Computed values

Calculations on cubic perovskite barium zirconate (ion: O, by: vacancy, directions: 1) with a search for hops corrected in HSE06 (with a learned potential, which alone relaxed some or all structures) (remark: here with no correction for the supercell's size) yield a V_O hopping barrier E_mig for the easiest percolating pathway at the HSE06 level of 0.67 eV.